Computed values

According to HSE06 on r²SCAN geometries, an O atom (bonded to 2 In and 1 Ga; 3.42 Å from the defect) at an O vacancy holding one H (charge -1; as H on metal; the missing O was bonded to 1 In and 2 Zn; nearest metals In at 1.7 Å, Zn at 1.8 Å, Zn at 1.9 Å, Zn at 2.5 Å and Zn at 3.2 Å) in low-density amorphous structure of InGaZnO4 at 5.24 grams per cubic centimetre (remark: such values missed their lab check; a learned potential made the glass; metals trap two of the electrons, and in HSE06 such forms are almost never as stable as charge +1) has a nuclear quadrupole coupling constant C_Q of ¹⁷O of 5.71 MHz.